DFT results

amorphous In-Zn oxide (In:Zn = 1:5), In atom (neighbours O at 2.10, 2.13, 2.18, 2.25 and 2.30 Å; H at 2.05 Å; nearest metal Zn at 2.72 Å; 2.05 Å from the defect) at interstitial H (charge 0; as H on metal; nearest metals Zn at 1.8 Å, In at 2.0 Å, Zn at 2.8 Å, Zn at 2.9 Å and Zn at 3.0 Å)
functional: HSE06 on r2SCAN geometries
remark: a learned potential made the glass; the structure isn't a minimum in HSE06; this form is never the stable one in HSE06
integrated s spin density within the atom's PAW sphere: -0.007 electrons
p-orbital spin population in the atom's PAW sphere: 0.013 electrons
d contribution to the atomic spin moment inside the PAW sphere: 0.017 electrons

amorphous mixed oxide of indium, gallium and zinc in the atomic proportions 2:1:2, O atom (neighbours Ga at 1.87 Å (which has 4 O), Zn at 1.99 Å (4 O), In at 2.16 Å (6 O); 2.61 Å from the defect) at interstitial H (charge 0; as H on metal; nearest metals Zn at 1.7 Å, Zn at 2.8 Å, Ga at 2.9 Å, In at 3.2 Å and In at 3.3 Å)
functional: LAK on r2SCAN geometries
remark: a learned potential made the glass; the structure isn't a minimum in HSE06; this form is never the stable one in HSE06
integrated s spin density within the atom's PAW sphere: 0.004 electrons
p-orbital spin population in the atom's PAW sphere: 0.075 electrons